orthorhombic CaCu2Ge2LaSi2 (Amm2), 1 + 1 superlattice
functional: HISS
calculated bandgap: 0.00 eV

trigonal NiPdPt2Si2 (P3m1)
functional: MACE-MPA-0 (machine-learned potential)
G_Hill: 52.21 GPa
E_Hill: 141.5 GPa
stiffness matrix element C11: 248.5 GPa
stiffness matrix element C12: 151.2 GPa
stiffness matrix element C13: 129.5 GPa
stiffness matrix element C33: 180.1 GPa

Mg2Ag2AsP (P4/nmm), 2 + 2 superlattice
functional: PBEsol
stiffness matrix element C44: 33.46 GPa
Poisson's ratio ν_H in the Hill approximation: 0.331
longitudinal wave speed c_L in a polycrystal: 4.652 km s⁻¹
polycrystalline shear wave velocity: 2.339 km s⁻¹
Debye temperature derived from elastic moduli: 298.2 K

monoclinic Al2SSeTe (Cc)
functional: HSE06
average distance from Al to its 4 nearest neighbors: 2.445 Å

CVMo (P3m1), 3 + 3 superlattice
functional: AM05
D(E) averaged from about 0.4 eV below to about 0.4 eV above E_F: 0.536 states/eV per atom

MoWSiGe3 (Cm), 2 + 2 superlattice
functional: r²SCAN
atomic volume: 14.6 A^3/atom

monoclinic Ba6S5 (C2/m)
functional: PET-OMAD-S (machine-learned potential)
heat of formation: -1.88 eV/atom

Sr3CaAg2Sb2 (P-4m2)
functional: HSE06
atomic volume: 30.5 A^3/atom

trigonal HfTe4V (P-3m1), 2 + 2 superlattice
functional: LDA+SOC
net magnetization: 0.21 μB per atom

orthorhombic MoN2TiV2 (Imm2)
functional: SG4
remark: doubtful: it includes the strain energy of another functional's geometry
heat of formation: -0.92 eV/atom

orthorhombic FeRuV2 (Pmma), 4 + 4 superlattice
functional: PBEsol
atomic volume: 12.3 A^3/atom

rhombohedral HfIrNiSi3 (R3m)
functional: OFR2
D(E) averaged from about 0.4 eV below to about 0.4 eV above E_F: 0.293 states/eV per atom

ReMoB2 (I-4m2), 1 + 1 superlattice
functional: r²SCAN
atomic volume: 10.1 A^3/atom

tetragonal Al2Co3Ga2Mn (P4mm), 2 + 2 superlattice
functional: PET-OMat-S (machine-learned potential)
atomic volume: 12.1 A^3/atom

tetragonal MnNiSe2 (P-4m2)
functional: rev-vdW-DF2
heat of formation: -0.32 eV/atom

Fe4Co2MnNi (Pmmm), 1 + 1 superlattice
functional: LDA
remark: doubtful
atomic volume: 10.0 A^3/atom

monoclinic CrLiNaSe4Ti (P2), 2 + 2 superlattice
functional: LDA
net magnetization: 0.47 μB per atom

Fe2CoGe (F-43m)
functional: PBEsol
D(E) averaged from about 0.4 eV below to about 0.4 eV above E_F: 0.648 states/eV per atom
electron spin polarization in an energy window around E_F: -3.07 %
maximum local spin moment: 2.620 μ_B

ZrPd2Zn (P63/mmc)
functional: PET-OMAD-S (machine-learned potential)
atomic volume: 16.6 A^3/atom

monoclinic Co2GeSnZn2 (Cm), 2 + 2 superlattice
functional: r²SCAN
D(E) averaged from about 0.4 eV below to about 0.4 eV above E_F: 0.566 states/eV per atom

IrRh2Al3 (P4/mmm)
functional: PET-OMat-S (machine-learned potential)
stiffness matrix element C44: 113.1 GPa
highest Gamma-point phonon wavenumber of the calculated cell: 391.1 cm-1
Poisson's ratio ν_H in the Hill approximation: 0.292
longitudinal wave speed c_L in a polycrystal: 5.822 km s⁻¹
polycrystalline shear wave velocity: 3.158 km s⁻¹
Debye temperature derived from elastic moduli: 439.9 K

tetragonal Mg2TiZn (P4/mmm)
functional: PBEsol+DMFT
calculated bandgap: 0.00 eV

trigonal Co2MgSiSnZn3 (P3m1), 2 + 2 superlattice
functional: AM05
D(E) averaged from about 0.4 eV below to about 0.4 eV above E_F: 0.394 states/eV per atom

ZnCdSe2 (P3m1), 3 + 3 superlattice
functional: Stillinger-Weber (force field)
bulk modulus B_0: 60 GPa